First-principles data

At the r2SCAN level, Sc3Pt2AuSnSb2 (P3m1) shows a net magnetic moment μ of 0.00 μB/atom.
According to r2SCAN, RuAl3 intermetallic (Pm-3m) has a ρ_calc of 5.35 g cm⁻³, an energy relative to the most stable decomposition products of 190 meV per atom, a crystal binding energy relative to isolated atoms of 4.68 eV/atom and a DOS at the Fermi level of 0.37 per eV per atom.
According to r2SCAN, Al4BiSb3 (aluminum bismuth antimonide) (R3m) has a ρ_calc of 4.70 g cm⁻³, an energy relative to the most stable decomposition products of 4 meV per atom and a crystal binding energy relative to isolated atoms of 3.24 eV/atom.
According to r2SCAN, the (10-1) surface of Ni3Rh8 intermetallic (C2/m) has a surface energy γ of 2.54 J m-2.
At the r2SCAN+U level, Al2WO6 (aluminum tungsten oxide) (P4_2/mnm) shows a modulus of rigidity (G) of 146 GPa and a modulus of elasticity of 364 GPa.
At the r2SCAN+rVV10 level, the (001) surface of MgSi5P2 (P-4m2) shows a surface energy γ of 1.27 J m-2.
According to r2SCAN, ordered Sn0.125Ge0.75Si0.125 (I-42m) has a bulk modulus of 69 GPa.
According to HSE06, dilead trioxide (Pnma) has a net magnetic moment μ of 0.00 μB/atom.
At the Boltzmann equation in r2SCAN level, Mg3Zn3Mn2Mo7ON14 (P3m1) (remark: without scattering by electrons or spins) shows an average lattice thermal conductivity at 300 K (r2SCAN) of 15.3 W/m·K.
At the r2SCAN level, Li2GaC3 (lithium gallium carbide) (P-3m1) shows a modulus of rigidity (G) of 55 GPa and a modulus of elasticity of 134 GPa.
According to r2SCAN, Lu3Mg3Pt4Bi5 intermetallic (I-4m2) has a volume per atom of 24.8 Å^3/atom.
At the DD-r2SCANH with spin-orbit coupling level, yttrium oxytelluride (I4/mmm) shows a DD-r2SCANH minimum direct gap minus fundamental gap of 1.15 eV.
According to r2SCAN, SrNiBN (P4/nmm) has a bulk modulus of 115 GPa.
At the r2SCAN level, Ti4ON4 (I4/m) shows a ρ_calc of 4.84 g cm⁻³, an energy relative to the most stable decomposition products of 28 meV per atom, a crystal binding energy relative to isolated atoms of 6.60 eV/atom and a DOS at the Fermi level of 0.25 per eV per atom.
According to HSE06, KBa4Bi3O (potassium barium bismuth oxide) (I4/mcm) has a theoretical minimum direct band gap of 1.41 eV and a theoretical band-gap energy (incl. SOC) of 1.07 eV.
At the r2SCAN level, Ag2ZnSiTe4 (Pc) shows a formation enthalpy of -0.23 eV/atom.